First-principles data

r2SCAN+rVV10 run on Rb2Ag2VTe4 in C222, #21 finished: N_4d(EF) of Ag in states/(eV·Ag atom) = 0.047, N_3d(EF) of V in states/(eV·V atom) = 1.34, N_5s(EF) of Te in states/(eV·Te atom) = 0.003, N_5p(EF) of Te in states/(eV·Te atom) = 0.19
DFT-r2SCAN run on ScInAl2 in P4/mmm, #123 finished: N_3d(EF) of Sc in states/(eV·Sc atom) = 0.57, N_5s(EF) of In in states/(eV·In atom) = 0.038, N_5p(EF) of In in states/(eV·In atom) = 0.17, N_3p(EF) of Al in states/(eV·Al atom) = 0.18
DFT-r2SCAN run on LiThAlSi2 in I-4m2, #119 finished: N_6d(EF) of Th in states/(eV·Th atom) = 0.50, N_5f(EF) of Th in states/(eV·Th atom) = 0.32, N_3p(EF) of Al in states/(eV·Al atom) = 0.14, N_3p(EF) of Si in states/(eV·Si atom) = 0.19
DFT-r2SCAN run on Fe2Pd3Pt3 in Pmmm, #47 finished: N_3d(EF) of Fe in states/(eV·Fe atom) = 0.55, N_4d(EF) of Pd in states/(eV·Pd atom) = 0.53, N_5d(EF) of Pt in states/(eV·Pt atom) = 0.54